Simulation summary

(2×1) Si(100) with H on every dimer atom, one each, etch step (*Ge)2(*SiH)SiH + HCl(g) → (*Ge)2SiHCl + *SiH2 (HCl breaking the Si-Si dimer bond; Ge in place of two of the site's Si neighbours), 1.18 nm² slab cell by transition-state theory on ωB97M-V//r²SCAN+rVV10 with a CCSD(T) cluster correction (remark: r2SCAN+rVV10 missed its lab check on barriers) → log10 of the rate of passing over the activation barrier in s⁻¹ per available site, gas reactant at 1 Torr, 25 °C -20.8, log10 of the rate of passing over the activation barrier in s⁻¹ per available site, gas reactant at 1 Torr, 250 °C -10.5, log10 of the rate of passing over the activation barrier in s⁻¹ per available site, gas reactant at 1 Torr, 600 °C -4.9, log10 of the rate constant (s⁻¹) from the adsorbed state at 25 °C -14.3
hydroxylated α-cristobalite SiO2(101) (4.9 OH/nm², single silanols), etch step (*O)3Ge(OH) + HF(g) → (*O)3GeF + H2O(g) (HF replacing OH; Ge in place of the reacting Si atom), A_cell = 1.63 nm² by transition-state theory on rev-vdW-DF2//r²SCAN+rVV10 (remark: r2SCAN+rVV10 missed its lab check on barriers) → log₁₀[r(1 Torr, 25 °C)/s⁻¹] for reaction from the gas phase (r per free site) -1.8, log₁₀[r(1 Torr, 250 °C)/s⁻¹] for reaction from the gas phase (r per free site) -0.1, log₁₀[r(1 Torr, 600 °C)/s⁻¹] for reaction from the gas phase (r per free site) 0.9, log10 of the rate constant in s⁻¹ for reaction from the adsorbed state at 25 °C -0.8, log10 of the rate constant in s⁻¹ for reaction from the adsorbed state at 250 °C 4.8, log10 of the rate constant in s⁻¹ for reaction from the adsorbed state at 600 °C 7.8
chlorine-terminated Si(001)-2×1 surface, reaction H2(g) + Cl* → H* + HCl(g) (exchange with a surface group; the two bonds swap partners) at a surface Ge atom next to Si, in-plane supercell area 2.36 nm² by transition-state theory on HSE06-D3(BJ)//r²SCAN+rVV10 with a CCSD(T) cluster correction (remark: not checked against measurements; other bonds change too) → log10 of the gas-surface reaction rate in s⁻¹ per free site at a reactant gas pressure of 1 Torr and 400 °C -10.8, log10 of the gas-surface reaction rate in s⁻¹ per free site at a reactant gas pressure of 1 Torr and 600 °C -7.4, log10 of the gas-surface reaction rate in s⁻¹ per free site at a reactant gas pressure of 1 Torr and 800 °C -5.2, log10 of the gas-surface reaction rate in s⁻¹ per free site at a reactant gas pressure of 1 Torr and 1000 °C -3.8